Simulation summary

lithium metatantalate (LiTaO₃) (space group P4/mbm) by PBE -> energy per atom referenced to the R3c structure 90.84 meV/atom